DFT results

Task: estimate the PBEsol result for RuRh4Pt4 [I4/mmm].
Answer: lowest optical phonon at the zone centre (negative if imaginary) 106.9 cm⁻¹